Calculated properties

crystal & space group & case & functional & remark & result \\
\hline
monoclinic BaZnP & C2/m & (0 1 0)-oriented surface, thickness t = 12.5 Å & r²SCAN & - & E_vac − E_CBM 2.50 eV \\
orthorhombic Cs2Mg2Zn6As5P & Fmm2 & - & r²SCAN0 & doubtful: it includes the strain energy of another functional's geometry & mixing enthalpy with respect to Pmm2 CsMgZn3As3 and Pmm2 CsMgZn3P3 -0.026 meV per atom \\
CoPt8 & I4/mmm & - & OFR2 & - & net magnetization 0.39 μB/atom \\
PtAu5Zn2 & R3m & middle pair & GGA-PBEsol & doubtful & average DOS within approximately ±0.4 eV of the Fermi level 0.337 states/eV per atom; pair binding energy (negative = bound) 0.187 eV \\
tetragonal Ag9Zn2Al & P4/mmm & - & r²SCAN & - & average DOS within approximately ±0.4 eV of the Fermi level 0.275 states/eV per atom \\
orthorhombic Pb5Sn3S8 & Pmm2 & - & SCAN0 & - & calculated largest energy gap near the Fermi level 1.158 eV; calculated energy gap between occupied and unoccupied states 1.158 eV \\
hexagonal ScNb2B6 & P6/mmm & - & r²SCAN & - & average DOS within approximately ±0.2 eV of the Fermi level 0.210 states/eV per atom \\
orthorhombic SnPb3Se2Te2 & Imm2 & - & r²SCAN & doubtful: the gap is so narrow that the bands may be inverted & hole effective mass (harmonic mean over directions) 0.090 m_e \\